Computed values

1. Σ85 (760)[001] symmetric tilt grain boundary in fcc Al: RPBE (remark: the same calculation in r2SCAN missed its lab check; may depend on the cell's size) grain-boundary energy, γ_GB 0.284 J m⁻²
2. F_O in amorphous In-Ga-Zn-O (In:Ga:Zn = 1:1:2), mean over sites, Fermi level at the conduction band minimum, against ½F2 and ½O2: HSE06 (remark: a learned potential made the glass; not checked against measurements; some of its traps are shallow in r2SCAN, and may ionise in a larger cell) formation energy in charge state -1 0.46 eV
3. electron-induced loss of a singly charged fluorine cation from gas-phase GeOF₂ leaving neutral GeOF and 2 free electrons: B2GP-PLYP-D3(BJ)//ωB97X-D3(BJ) (remark: not checked against measurements) thermodynamic threshold (T = 0 K) 22.12 eV
4. baddeleyite-type HfO₂, Ru interstitial defect (Ruᵢ), net spin 2 μB at charge +4 and 1 μB at charge +3: DD-r2SCAN (remark: an unsure charge correction) ΔQ (+4/+3) 2.23 amu^½ Å, maximum atomic displacement between charge states +4 and +3 0.12 angstrom